DFT results

Crystal & Space group & Method & Energy of mixing from BaMg6Zn4 and SrMg6Zn4 in the P-6m2 structure [meV/atom] \\
\hline
BaSrMg12Zn8 & P-6m2 & r²SCAN & -0.225 \\